First-principles data

| Formula | Symmetry | Case | Theory | Remark | Result |
|---|---|---|---|---|---|
| ScY4Sb5 | I4/m | - | MACE-MPA-0 (machine-learned potential) | without LO-TO splitting | top zone-centre optical mode 179 cm-1 |
| RhCuRb2F6 | Fm-3m | - | BLYP | - | calculated lowest direct bandgap 1.153 eV |
| In4YLaCa2Si4 | C2/m | - | r2SCAN meta-GGA | - | theoretical density 4.867 g/cm^3; mean NN distance 2.788 angstrom; unit-cell parameter a 19.78 angstrom; unit-cell edge length b 4.359 angstrom; c lattice constant 7.505 angstrom; β (conventional cell) 112.0 ° |
| Cu2Ti2Co | P-3m1 | - | EAM (force field) | without LO-TO splitting | top zone-centre optical mode 293 cm-1 |
| MnZnAsO | P4/nmm | spins up-down-up-down | DFT (PBEsol) | - | largest local magnetic moment (spin contribution) 3.739 μ_B; relative total energy (ferromagnetic start = 0) -64.34 meV per Mn atom; mean density of states in a window of roughly ±0.4 eV centred on E_F 0.392 states/eV per atom |
| Pd8Rh | I4/mmm | +2.25% biaxial strain in the (001) plane, other dimensions held | SCAN | - | mean density of states in a window of roughly ±0.2 eV centred on E_F 2.192 states/eV per atom |
| W2TiTa2C5 | R3m | on the lattice of Cr2TiTa2C5 | DFT (PBEsol) | doubtful | mean density of states in a window of roughly ±0.2 eV centred on E_F 0.351 states/eV per atom |
| CdZnNaKSbP | P3m1 | - | DFT-LDA | - | atomic volume 24.6 A^3/atom |
| GaRuMnNb | F-43m | -3% biaxial strain in the (001) plane | DFT (PBEsol) | - | theoretical density 9.857 g/cm^3; mean NN distance 2.596 angstrom; shortest bond length from Nb to its first coordination sphere 2.596 angstrom; d_max from Nb to its first coordination shell 2.596 angstrom; out-of-plane strain ε_⊥ for the (001) orientation 3.801 % |
| WNbTa6C4N4 | Fmm2 | +2% uniaxial strain along [010] | r2SCAN meta-GGA | - | d_max from W to its first coordination shell 2.244 angstrom; average transverse strain -0.457 % |
| Pd2CaSrO6 | Amm2 | - | DFT (PBEsol) | - | m_e* 1.09 m_0 |
| CuZnGa2In2O8 | Pm | - | MS0 | - | largest local magnetic moment (spin contribution) 0.728 μ_B |
| Al3ZnPt4Ce2 | P-4m2 | on the lattice of Ce2Pt4ZnSn3 | DFT (PBEsol) | - | magnetic moment per atom 0.21 μB per atom |
| Pd7Hf | Fm-3m | at 4.5 GPa | DFT (PBEsol) | - | mean density of states in a window of roughly ±0.2 eV centred on E_F 0.881 states/eV per atom |
| ScSb3Se4Te2 | - | sheet, +1% uniaxial strain in its plane, at right angles to a shortest lattice vector | HSE06 hybrid DFT | - | calculated lowest direct bandgap 1.650 eV |
| AuAg3Ti3 | Cmcm | Cmcm order with 44% unlike pairs | r2SCAN meta-GGA | - | mean density of states in a window of roughly ±0.4 eV centred on E_F 0.501 states/eV per atom; spin polarisation in the vicinity of the Fermi level 6.31 %; largest local magnetic moment (spin contribution) 0.623 μ_B |
| Ta2TiGe2 | P4/mbm | - | rMS-RPBEl | - | mean density of states in a window of roughly ±0.2 eV centred on E_F 0.322 states/eV per atom |
| Ta5ZrSi4 | P4/m | - | PET-OMat-S (machine-learned potential) | - | C44 124.9 GPa; isotropic Poisson ratio (VRH) 0.260; v_L (polycrystal) 5.477 km/s; v_t (polycrystal) 3.121 km/s; Θ_D (elastic) 407.5 K |
| Pd8Ta | I4/mmm | - | PBEsol+DMFT | - | largest long-lived d-shell local moment in the paramagnetic state 0.026 μ_B; largest instantaneous d-electron local moment 0.726 μ_B; m*/m_band 1.052 |
| LuGe | Cmcm | on the lattice of YGe | r2SCAN meta-GGA | - | mean density of states in a window of roughly ±0.2 eV centred on E_F 0.434 states/eV per atom; mean magnitude of the group velocity on the Fermi surface 5.376 10⁵ m/s; Hill-averaged shear modulus G_H 43.62 GPa; Young's modulus (Voigt–Reuss–Hill average) 106.1 GPa; isotropic Poisson ratio (VRH) 0.216; v_L (polycrystal) 3.648 km/s |
| Ti2GaN | R-3m | - | MACE-MPA-0 (machine-learned potential) | - | wavenumber of the lowest-lying optical phonon at the Brillouin zone centre (negative if imaginary) 118.2 cm-1 |
| Hg4SrGe3 | P4/mmm | - | MACE-MPA-0 (machine-learned potential) | - | Hill-averaged shear modulus G_H 6.06 GPa; Young's modulus (Voigt–Reuss–Hill average) 17.29 GPa; C11 45.06 GPa; C12 34.75 GPa; C13 35.90 GPa; C33 43.90 GPa |
| Zn3Mg4O7 | R-3m | - | MACE-MPA-0+D3(BJ) (machine-learned potential) | without LO-TO splitting | top zone-centre optical mode 576 cm-1 |
| Ru4Ag2CuNi5 | Cm | Cm order with 33% unlike pairs | DFT (PBEsol) | - | mean density of states in a window of roughly ±0.4 eV centred on E_F 1.531 states/eV per atom; spin polarisation in the vicinity of the Fermi level -1.77 %; largest local magnetic moment (spin contribution) 0.249 μ_B; energy relative to the Cm ordering with 44% unlike pairs 1.180 meV per atom |
| GaAl2CuRu2 | I4/mmm | - | PET-OMat-S (machine-learned potential) | - | C44 85.12 GPa; isotropic Poisson ratio (VRH) 0.275; v_L (polycrystal) 5.834 km/s; v_t (polycrystal) 3.251 km/s; Θ_D (elastic) 451.3 K |
| Y4Sb3Se | Pmm2 | - | HSE06 hybrid DFT | - | mean density of states in a window of roughly ±0.2 eV centred on E_F 0.252 states/eV per atom |
| KHfTe2 | R3m | - | PET-OMat-S (machine-learned potential) | without LO-TO splitting | top zone-centre optical mode 170 cm-1 |
| AuPd2Te6 | P-31m | -2.4% biaxial strain in the (0001) plane | r2SCAN meta-GGA | - | out-of-plane strain ε_⊥ for the (0001) orientation 2.877 % |
| Ta3Ir3Ge2Si | P-62m | - | PET-OMat-S (machine-learned potential) | - | atomic volume 15.5 A^3/atom |
| Sb2Ga2SSe5 | P-3m1 | +0.5% uniaxial strain along [11-20] | rev-vdW-DF2 | - | calculated band gap E_g 0.00 eV |
| Al5InAs4Sb2 | P3m1 | - | r2SCAN meta-GGA | - | bulk elastic modulus 64 GPa |
| Cd2Zn2S3Se | R3m | - | DFT (PBEsol) | - | m_h* (harmonic average over directions) 0.287 m_0 |